Simulation summary

compound, space group, system, functional, result
(12-31) As2Cu19 surface, #147, -, r2SCAN, work function 4.82 eV
ordered Sn0.125Ge0.5Si0.375, #215, -, r2SCAN, net moment 0.00 μB per atom
CmSi62P, R3m, -, r2SCAN, density 2.56 g/cm³; energy above competing phases 78 meV/atom; cohesive energy 4.61 eV/atom
AuLu3O36Ta12, #6, -, r²SCANh, volume 12.3 Å³ per atom
LiN3, #12, -, r2SCAN, hole self-trapping energy 0.58 eV; depth of the self-trapped hole's level 1.89 eV
Co3FeGa4, #123, -, r2SCAN, energy of the cheapest swap of two unlike atoms 0.27 eV
SiAsH, P3m1, -, r2SCAN, net moment 0.00 μB per atom
Fe3As2, C2/m, -, r2SCAN, volume 13.8 Å³ per atom
BaHf6N9, #162, -, r2SCAN, energy of formation -1.69 eV per atom
As2BeSi, #115, -, DD-RSH-CAM with spin-orbit coupling, calculated band gap 1.18 eV
NbVC, P3m1, "neutral C vacancy, C-rich", r2SCAN, defect formation energy 2.90 eV
Ag37Bi2, #147, -, r2SCAN, bulk modulus 90 GPa
ZrTiMo2O10, P-1, -, HSE06, calculated least direct gap 3.42 eV
MgCuGa2, Cmcm, (170) surface, r2SCAN, surface energy 1.00 J/m²
Nb12Se25Ti, #6, -, r²SCAN+rVV10, volume 23.5 Å³ per atom
(1 0 1) CuInPt2 surface, #123, -, r2SCAN, work function 4.65 eV